First-principles data

r²SCAN gives substitutional Cr on the Si site (Cr_Si) (9-fold site) in Ta₅Si₃ (pentatantalum trisilicide) (space group Fmmm, orthorhombic) (1 out of 12) a density of states N(E) averaged over approximately EF ± 0.4 eV of 0.400 states/eV per atom.
DFT-LDA predicts that a neutral Ru vacancy defect (Vac_Ru) in YRuP (space group P6̄2m, hexagonal) (27-site supercell) has a density of states N(E) averaged over approximately EF ± 0.4 eV of 0.366 states/eV per atom.
GGA-PBEsol predicts that a neutral Al-on-Au antisite defect (Al_Au) (next to 2 Al and 10 Au) in Au₅Al (space group P6̄2m, hexagonal) (36-site supercell) has a density of states N(E) averaged over approximately EF ± 0.4 eV of 0.305 states/eV per atom.
MS1 predicts that Ta6Nb2CN3 (space group P2/m) has a density of states N(E) averaged over approximately EF ± 0.4 eV of 0.392 states/eV per atom.
r²SCAN predicts that Ti4Nb12GaB15 (space group Fmm2) has a density of states N(E) averaged over approximately EF ± 0.4 eV of 0.287 states/eV per atom.
HSEsol+SOC predicts that LaIrGe (space group P2₁3, cubic) has a density of states N(E) averaged over approximately EF ± 0.4 eV of 0.280 states/eV per atom.
HSE predicts that a neutral Ni vacancy (next to 2 Pt and 6 Sn) in Pt2Ni3Sn4 (space group P3m1) (36-atom cell) has a density of states N(E) averaged over approximately EF ± 0.4 eV of 0.327 states/eV per atom.
rVV10 gives substitutional Pt on the Pd site (Pt_Pd) (12-fold site) in La₃Pd₅Si (space group C2/m, monoclinic) (1 out of 20) a density of states N(E) averaged over approximately EF ± 0.4 eV of 0.527 states/eV per atom.
r²SCAN gives VNi (space group Pnma, orthorhombic) a density of states N(E) averaged over approximately EF ± 0.4 eV of 0.965 states/eV per atom.
r²SCAN gives substitutional W on the Nb site (W_Nb) (site 2 of 2) in Hf₂Nb₃C₅ (space group C2/m, monoclinic) (1 out of 9) a density of states N(E) averaged over approximately EF ± 0.4 eV of 0.281 states/eV per atom.
rMS-RPBEl predicts that Cd substituting for Ga (site 7 of 7) in Ti5Ga11 (space group P4mm) (9.09% Cd) has a density of states N(E) averaged over approximately EF ± 0.4 eV of 0.411 states/eV per atom.
GGA-PBEsol gives substitutional Cu on the Ag site (Cu_Ag) (next to 3 Ga and 6 Sc) in ScAgGa (space group P31m, trigonal) (1 out of 9) a density of states N(E) averaged over approximately EF ± 0.4 eV of 0.476 states/eV per atom.
BEEF-vdW gives a neutral Sb vacancy defect (Vac_Sb) in Ge₂SbS₃ (space group P1̄, triclinic) (36-site supercell) a density of states N(E) averaged over approximately EF ± 0.4 eV of 0.209 states/eV per atom.
TASK gives Ge substituting for Al in In2Al (space group C2/c) (1 in 8) a density of states N(E) averaged over approximately EF ± 0.4 eV of 0.382 states/eV per atom.
rev-vdW-DF2 gives substitutional Ir on the In site (Ir_In) (site 1 of 2) in indium antimonide-IV (space group Cmcm, orthorhombic) (1 out of 12) a density of states N(E) averaged over approximately EF ± 0.4 eV of 0.436 states/eV per atom.
TM gives substitutional Sn on the Mg site (Sn_Mg) (site 3 of 3) in Mg₅Ag₆Al (space group C2/m, monoclinic) (1 out of 10) a density of states N(E) averaged over approximately EF ± 0.4 eV of 0.259 states/eV per atom.